r²SCAN0 gives K$_8$Au$_4$P$_2$BiSb (space group Imm2, #44) (remark: doubtful: it includes the strain energy of another functional's geometry) a K$_4$Au$_2$PBi–K$_4$Au$_2$PSb mixing energy (Amm2 endmembers as reference) of 0.162 meV/atom.